Formula; System; Method; Remark; Lowest of the three S vibrational frequencies with host atoms fixed [cm-1]; Frozen-host S vibrational frequency ν2 (second of three in ascending order) [cm-1]; Highest of the three S vibrational frequencies with host atoms fixed [cm-1]
added sulfur atom in amorphous TaN; in one cell, at the most stable site, with nearby atoms Ta 2.49, Ta 2.56, Ta 2.56, Ta 2.57, Ta 2.58, N 2.84, N 2.86, Ta 3.13 Å away; r2SCAN; "a most stable site has a host atom moved to another place, and a lower one may have been missed; a learned potential made the glass"; 234; 324; 358